Computed values

## *CHNH → *CNH + *H over Mo(111)
rev-vdW-DF2 results
remark: not checked against measurements
ΔE of reaction with adsorbates at infinite separation: -0.40 eV

## clean Si(100)-p(2×2) with buckled dimers, C atom (bonded to H and C, and to Si of the surface; one of 2 alike) of intact adsorbed C2H2, adsorbate coverage of 0.85 per nm²
r2SCAN ΔSCF on r2SCAN+rVV10 geometries results
remark: not checked against measurements
initial-state part of the C 1s shift (relative to C bonded to H and C in gaseous C2H2): 0.84 eV